First-principles data

[r²SCAN] TiHfCSe (space group No. 160): resistivity–mean free path product along the worst axis = 73.9 ×10⁻¹⁶ Ω m²
[r²SCAN] PdZnCuO4 (space group No. 74): CBM effective mass = 0.46 m_0